DFT results

We ran MACE-MPA-0 (machine-learned potential) on TaWSi2C4 (P3m1) and found that its elastic constant C11 is 330.0 GPa, its elastic constant C12 is 136.1 GPa, its elastic constant C13 is 134.9 GPa, its elastic constant C33 is 380.3 GPa and its elastic constant C44 is -214.0 GPa. When Mg2ScPd2 (C2/m) (+0.8% uniaxial strain along [001]) is calculated with HISS+SOC (remark: doubtful: it relaxed to a cell whose proportions differ from the given one's by over 8%), the calculated E_gap is 0.0 eV. We ran r²SCAN on CdInAsS (R3m) (remark: without LO-TO splitting) and found that its maximum zone-center phonon frequency (no LO-TO splitting) is 273 cm-1. When sodium tellurite (P321) is calculated with AM05, the calculated E_gap is 3.1 eV. When Hf2Ti3Ir (R-3m) is calculated with r²SCAN, the near-Fermi-level density of states (DOS, window half-width ≈ 0.4 eV) is 1.214 states/eV per atom and the highest Gamma-point phonon wavenumber of the calculated cell is 353.8 cm-1. When Cs3SbS3 (R3m) is calculated with GGA-PBEsol, the static k value is 9. We ran HSE06 on Sr4ZrPb3O12 (P-1) (+1.6% biaxial strain in the (010) plane) and found that its calculated minimum direct band gap is 2.139 eV. We ran GGA-PBEsol on MgCd2SnO4 (R3m) and found that its atomic volume is 16 Å^3/atom. We ran PET-MAD-S 1.6 (machine-learned potential) on Ta4AuSiC2 (P-6m2) (remark: without LO-TO splitting) and found that its maximum zone-center phonon frequency (no LO-TO splitting) is 612 cm-1. We ran r2SCAN+D3(BJ)-ATM on NaBiHf2O6 (R3) (+2% uniaxial strain along [11-20]) and found that its calculated E_gap is 3.7 eV. When Pb6SiO8 (F-43m) is calculated with LDA, the ν_VRH is 0.277, the longitudinal sound velocity vl (polycrystalline) is 3.023 km s⁻¹, the speed of sound (shear waves, polycrystal) is 1.678 km s⁻¹ and the Debye temperature ΘD from the average sound velocity is 208.9 K. We ran PET-OMAD-S (machine-learned potential) on Sr2AuGe (Amm2) and found that its formation enthalpy is -0.6 eV per atom. We ran SevenNet-l3i5 (machine-learned potential) on Ca2La4Sn2PN (I4/mmm) (remark: without LO-TO splitting) and found that its maximum zone-center phonon frequency (no LO-TO splitting) is 377 cm-1. We ran DSH+SOC on Cs3TlCl4 (I4/mmm) and found that its calculated E_gap is 6.1 eV. When Zn5HgO6 (C2/m) is calculated with optB88-vdW, the calculated E_gap is 0.0 eV. We ran r²SCAN on KLaGe2O6 (Imm2) and found that its CBM effective mass is 0.22 m_0. When ZrPbO4 (Cmmm) is calculated with mTASK, the hole effective mass mh* harmonically averaged over directions is 1.957 m_0. We ran GGA-PBEsol on LaAgOSe (P4/nmm) (-1% uniaxial strain along [001]) and found that its lowest optical phonon frequency at Γ (imaginary shown as negative) is 48.50 cm-1. When Mg2B (P-3m1) is calculated with HSE06, the bulk modulus B0 is 69 GPa. We ran LDA on ordered Mg0.4Hg0.6S0.8Se0.2 (R3m) and found that its calculated E_gap is 0.0 eV. When Ba2La2NaAgS6 (Amm2) is calculated with GGA-PBEsol, the atomic volume is 26 Å^3/atom. We ran r²SCAN on Hf2RhAu3 (P4mm) (+1% uniaxial strain along [110]) (remark: without LO-TO splitting) and found that its maximum zone-center phonon frequency (no LO-TO splitting) is 168 cm-1. When ordered Sc0.5In0.25Al0.25N (Cmmm) (-3% biaxial strain in the (100) plane) is calculated with r²SCAN, the longest Sc bond length in the first coordination shell is 2.206 Å and the strain component in the direction normal to (100) is 1.624 %. When Ni3Sn (I4/mmm) (-2% biaxial strain in the (110) plane) is calculated with r²SCAN, the strain component in the direction normal to (110) is 2.339 %.